Calculated properties

## N2H4* → NH2NH* + H* on EtCp-precovered Ru(0001) (1.9 EtCp/nm²), A = 1.59 nm²
harmonic transition-state theory on RPBE//rev-vdW-DF2 results
remark: any barrier to entering the layer is left out
log10 of the reaction probability per collision from the gas (300 °C, if the layer doesn't block it): -12.6

## CH3CH2OH* → CH3CH2O* + H* on Ir(111) precovered with 11.6 F/nm², A = 1.03 nm²
harmonic transition-state theory on RPBE//rev-vdW-DF2 results
remark: any barrier to entering the layer is left out
log10 of the reaction probability per collision from the gas (300 °C, if the layer doesn't block it): -8.5

## dissociation of adsorbed H2O into adsorbed OH and H on O-covered, Si-terminated tetragonal MoSi2(112) (7.3 O nm⁻²), A = 1.24 nm²
harmonic transition-state theory on r2SCAN+rVV10//rev-vdW-DF2 results
remark: the same calculation in rev-vdW-DF2 missed its lab check on clean surfaces' barriers; the layer has a lower arrangement that the search missed; the barrier may be too high, as the path starts above the reactants' lowest state; the surface itself rearranges; counts from the reactant's rearranged layer; the top may be too high, as its layer is in a higher form than the reactant's; may include a further rebuilding of the surface; any barrier to entering the layer is left out
log10 of the reaction probability per collision from the gas (300 °C, if the layer doesn't block it): -3.5

## the reaction HCOOH* → CHOH* + O* on Mo(110) precovered with 5.3 Cl per nm², 1.12 nm² cell
harmonic transition-state theory on RPBE//rev-vdW-DF2 results
remark: the barrier may be too high, as the path starts above the reactants' lowest state; the layer rearranges into a higher form than its reference, and a lower one may exist; any barrier to entering the layer is left out
log10 of the reaction probability per collision from the gas (300 °C, if the layer doesn't block it): -7.5

## reaction Al(CH3CH(CH2)CH3)3* → Al(CH3CH(CH2)CH3)2* + CH3CH(CH2)CH3* on Al-terminated θ-CuAl2(001) precovered with 2.7 CH3CH(CH2)CH3 per nm², A = 1.83 nm²
harmonic transition-state theory on optB88-vdW//rev-vdW-DF2 results
remark: the same calculation in rev-vdW-DF2 missed its lab check on clean surfaces' barriers; the layer rearranges into a higher form than its reference, and a lower one may exist; the search may have missed a lower arrangement of the layer; no saddle, as the path falls straight to the products; may be too fast, as any rise to the separated fragments isn't counted
log10 of the reaction probability per collision from the gas (300 °C, if the layer doesn't block it): 0.0

## HCOOH* → HCOO* + H* on Rh(111) precovered with 4.0 C/nm², A = 1.01 nm²
harmonic transition-state theory on RPBE//rev-vdW-DF2 results
remark: any barrier to entering the layer is left out
log10 of the reaction probability per collision from the gas (300 °C, if the layer doesn't block it): -8.4

## the reaction Ru(acac)2(CO)2* → Ru(acac)2(CO)* + CO* on Al-terminated RuAl(100) precovered with 1.9 acac per nm², 1.61 nm² cell, acac: acetylacetonate
harmonic transition-state theory on r2SCAN+rVV10//rev-vdW-DF2 results
remark: the same calculation in rev-vdW-DF2 missed its lab check on clean surfaces' barriers; the barrier may be too high, as the path starts above the reactants' lowest state; the saddle has no imaginary mode on a rigid slab; any barrier to entering the layer is left out; may be too fast, as any rise to the separated fragments isn't counted
log10 of the reaction probability per collision from the gas (300 °C, if the layer doesn't block it): 0.0